Ca₃MgO₄ (Pm-3m) | DFT (LDA) (remark: doubtful: it includes the strain energy of another functional's geometry) | energy of mixing from CaO and MgO in the Fm-3m structure 95.83 meV/atom